Computed values

compound & symmetry & theory & result \\
\hline
monoclinic Y2ZrO5 & C2/c, monoclinic & an optimally tuned hybrid (PBE-based, with a spin-orbit correction) & excess of the minimum direct energy gap over Eg as predicted by the optimally tuned hybrid 0.00 eV \\
monoclinic zirconium nitride fluoride & P2_1/c, monoclinic & an optimally tuned hybrid (PBE-based, with a spin-orbit correction) & excess of the minimum direct energy gap over Eg as predicted by the optimally tuned hybrid 0.45 eV \\
pyrochlore bismuth stannate & - & an optimally tuned hybrid (PBE-based, with a spin-orbit correction) & excess of the minimum direct energy gap over Eg as predicted by the optimally tuned hybrid 0.31 eV \\
monoclinic Y2O2(O2) & C2/m, monoclinic & an optimally tuned hybrid (PBE-based, with a spin-orbit correction) & excess of the minimum direct energy gap over Eg as predicted by the optimally tuned hybrid 0.15 eV \\
hexagonal Ca2Mg2CuAs3 & P6_3/mmc, hexagonal & an optimally tuned hybrid (PBE-based, with a spin-orbit correction) & excess of the minimum direct energy gap over Eg as predicted by the optimally tuned hybrid 0.60 eV \\
RaGe6N8 & Imm2 & an optimally tuned hybrid (PBE-based, with a spin-orbit correction) & excess of the minimum direct energy gap over Eg as predicted by the optimally tuned hybrid 0.36 eV \\
tetragonal MgHgTe2 & I-42d, tetragonal & an optimally tuned hybrid (PBE-based, with a spin-orbit correction) & excess of the minimum direct energy gap over Eg as predicted by the optimally tuned hybrid 0.00 eV \\
trigonal GaGeO3 & P-31m, trigonal & an optimally tuned hybrid (PBE-based, with a spin-orbit correction) & excess of the minimum direct energy gap over Eg as predicted by the optimally tuned hybrid 0.08 eV \\
orthorhombic RbLa2CuS4 & Cmcm, orthorhombic & an optimally tuned hybrid (PBE-based, with a spin-orbit correction) & excess of the minimum direct energy gap over Eg as predicted by the optimally tuned hybrid 0.04 eV \\
La4Ti3O12 & R-3 & an optimally tuned hybrid (PBE-based, with a spin-orbit correction) & excess of the minimum direct energy gap over Eg as predicted by the optimally tuned hybrid 0.00 eV \\
tetragonal AgHg2AlS4 & I-42m, tetragonal & an optimally tuned hybrid (PBE-based, with a spin-orbit correction) & excess of the minimum direct energy gap over Eg as predicted by the optimally tuned hybrid 0.02 eV \\
orthorhombic calcium orthostannate & Pbam, orthorhombic & an optimally tuned hybrid (PBE-based, with a spin-orbit correction) & excess of the minimum direct energy gap over Eg as predicted by the optimally tuned hybrid 0.08 eV \\
trigonal CaMg2P2 & P-3m1, trigonal & an optimally tuned hybrid (PBE-based) & excess of the minimum direct energy gap over Eg as predicted by the optimally tuned hybrid 1.13 eV; tuned short-range exact-exchange admixture 26.6 %; spread of the Wannier function used for tuning 3.02 Å² \\
chalcopyrite ZnSiP2 & I-42d & an optimally tuned hybrid (PBE-based, with a spin-orbit correction) & excess of the minimum direct energy gap over Eg as predicted by the optimally tuned hybrid 0.00 eV \\
orthorhombic AgCdGaTe3 & C222_1, orthorhombic & an optimally tuned hybrid (PBE-based, with a spin-orbit correction) & excess of the minimum direct energy gap over Eg as predicted by the optimally tuned hybrid 0.00 eV \\
monoclinic HgAuTeF & P2_1/m, monoclinic & an optimally tuned hybrid (PBE-based, with a spin-orbit correction) & excess of the minimum direct energy gap over Eg as predicted by the optimally tuned hybrid 0.28 eV \\